Simulation summary

| Compound | Symmetry | System | Theory | Remark | Result |
|---|---|---|---|---|---|
| NiS | P3̄m1 | - | GGA-PBEsol | - | N(E) within ~0.4 eV of E_F 0.700 states/eV per atom |
| ordered PtGe₀.₅Si₀.₅ | Pmn2₁ | - | GGA-PBEsol | - | N(E) within ~0.4 eV of E_F 0.252 states/eV per atom |
| LiAuSn2 | P-3m1 | In substituting for Li, 1 in 9 | LAK | - | N(E) within ~0.4 eV of E_F 0.307 states/eV per atom |
| ordered TiGe₀.₅Si₁.₅ | C222 | Ga(Si) (site 1 of 3), 5.56% Ga | LDA | - | N(E) within ~0.4 eV of E_F 0.386 states/eV per atom |
| HfZr2TiN2 | Amm2 | O substituting for N (next to 2 Hf, 2 Ti and 2 Zr), 1 in 8 | GGA-PBEsol | - | N(E) within ~0.4 eV of E_F 0.510 states/eV per atom |
| NbO₃Sb₂ | P4/mmm | - | WC | - | N(E) within ~0.4 eV of E_F 0.394 states/eV per atom |
| SSeV | P6̄m2 | - | r²SCAN+rVV10 | - | N(E) within ~0.4 eV of E_F 0.220 states/eV per atom; near-E_F spin polarization -21.16 %; maximum atom-resolved spin moment 0.959 μ_B |
| MnP-type FeP | Pnma | Se(P), under +4.5% of biaxial strain in the (001) plane, 1 in 16 | GGA-PBEsol | - | N(E) within ~0.4 eV of E_F 0.576 states/eV per atom; near-E_F spin polarization -2.34 %; net spin magnetisation per cell 0.298 μ_B; maximum atom-resolved spin moment 0.768 μ_B |
| C₄HfNbTa₂ | C2/m | neutral Hf(Ta), 32-atom cell | r²SCAN | - | N(E) within ~0.4 eV of E_F 0.281 states/eV per atom |
| Nb3MoS3Se2Te3 | Pm | - | rev-vdW-DF2 | - | N(E) within ~0.4 eV of E_F 0.659 states/eV per atom; enthalpy of mixing ΔH_mix from the Pm end members Mo₄S₃Se₂Te₃ and Nb₄S₃Se₂Te₃ 15.07 meV/atom |
| Co₂Sb | P4/nmm | - | AM05 | - | N(E) within ~0.4 eV of E_F 1.367 states/eV per atom; near-E_F spin polarization -41.71 %; maximum atom-resolved spin moment 0.904 μ_B |
| P₄Ta₂VW | P3m1 | - | GGA-PBE | - | N(E) within ~0.4 eV of E_F 0.316 states/eV per atom |
| O₆Sr₂TaTi | P4/mmm | - | revPBE | - | N(E) within ~0.4 eV of E_F 0.208 states/eV per atom |
| TiTaCN | R3m | - | SCAN | - | N(E) within ~0.4 eV of E_F 0.322 states/eV per atom |
| 1T-NbS₂ | - | neutral Hᵢ, under +1% of biaxial strain in the (0001) plane, 27-atom cell | GGA-PBEsol | - | N(E) within ~0.4 eV of E_F 0.367 states/eV per atom |
| Al₃NiPd₂Y₃ | P6̄ | - | GGA-PBE | - | N(E) within ~0.4 eV of E_F 0.685 states/eV per atom; enthalpy of mixing ΔH_mix from the P6̄2m end members YPdAl and YNiAl 12.06 meV/atom |
| FeH₂Ti | Cmmm | Al(Fe), 25% Al | GGA-PBEsol | - | N(E) within ~0.4 eV of E_F 0.553 states/eV per atom; near-E_F spin polarization 0.55 %; net spin magnetisation per cell 0.629 μ_B; maximum atom-resolved spin moment 1.016 μ_B |
| In₄Pd | Ccce | - | GGA-PBE | - | N(E) within ~0.4 eV of E_F 0.489 states/eV per atom |
| Al₄CuRu | I422 | - | r²SCAN | - | N(E) within ~0.4 eV of E_F 0.443 states/eV per atom |
| ordered Hf₀.₅Ti₀.₅Si₂ | Amm2 | neutral Va(Si) (site 2 of 4), 30-atom cell | rev-vdW-DF2 | - | N(E) within ~0.4 eV of E_F 0.284 states/eV per atom |
| NbO₆Sr₂Ti | P4/mmm | neutral Va(Sr), 30-atom cell | r²SCAN | - | N(E) within ~0.4 eV of E_F 0.129 states/eV per atom |
| Ge₂PdPt | Pmn2₁ | (100) face, 3.6 Å film | GGA-PBE | - | N(E) within ~0.4 eV of E_F 0.423 states/eV per atom |
| Hf3Ti3O | Cm | Zr substituting for Hf (site 2 of 2), 8.33% Zr | GGA-PBE | - | N(E) within ~0.4 eV of E_F 0.870 states/eV per atom |
| SrAg2As2 | I4/mmm | - | GGA-PBE | - | N(E) within ~0.4 eV of E_F 0.355 states/eV per atom |
| NbS₄Se₄TaW₂ | P6̄m2 | - | r²SCAN+SOC | - | N(E) within ~0.4 eV of E_F 0.370 states/eV per atom |
| C₂NbSi | P3m1 | Ga(Si) (site 1 of 3), 1 in 9 | r²SCAN | - | N(E) within ~0.4 eV of E_F 0.324 states/eV per atom |
| Al₃N₈V₃ | P6̄ | neutral Va(N) (next to 3 Al), 28-atom cell | GGA-PBEsol | doubtful | N(E) within ~0.4 eV of E_F 0.210 states/eV per atom |
| Co₃NiSi₈ | Cmmm | Ge(Si) (next to 2 Co and 2 Ni), 12.5% Ge | GGA-PBEsol | - | N(E) within ~0.4 eV of E_F 0.281 states/eV per atom |
| HfRh3 | Pm-3m | Ta substituting for Hf, 1 in 8 | r²SCAN | - | N(E) within ~0.4 eV of E_F 0.768 states/eV per atom |
| ordered Ta₀.₂₅Nb₀.₇₅N | Pmm2 | - | GGA-PBEsol | - | N(E) within ~0.4 eV of E_F 0.197 states/eV per atom |
| Si2CGe | P3m1 | As substituting for C, 1 in 9 | GGA-PBEsol | - | N(E) within ~0.4 eV of E_F 0.223 states/eV per atom |
| GaGeSbTe₄ | - | free-standing 2D crystal | GGA-PBEsol | - | N(E) within ~0.4 eV of E_F 0.411 states/eV per atom |